Computed values

At the DFT-r2SCAN level, LuCuOS in P4/nmm (external pressure of 5 GPa) shows a lowest optical phonon at the zone centre (negative if imaginary) of 55.64 cm⁻¹, a mean electronic relative permittivity of 6.734 and a long-wavelength refractive index (mean over directions) of 2.595.
According to HSE03, Sc3Pd2Ag in P4/mmm has a bulk modulus of 102 GPa.